Simulation summary

monoclinic YSc5N6 in C2/m, interstitial H, in the growth limit that most favours this defect by r2SCAN with HSE06 band edges -> defect formation energy at mid-gap 0.94 eV
monoclinic ScInF4 in C2/c, In vacancy, in the growth limit that most favours this defect by r2SCAN with HSE06 band edges -> defect formation energy at mid-gap -0.15 eV
monoclinic La2YRhO6 in P21/c, Rh vacancy, in the growth limit that most favours this defect by r2SCAN with HSE06 band edges (remark: further charges may be stable) -> defect formation energy at mid-gap 0.57 eV
rhombohedral ScSb3Te6 in R-3m, Sb vacancy, in the growth limit that most favours this defect by r2SCAN+rVV10 with HSE06 band edges -> defect formation energy at mid-gap 0.60 eV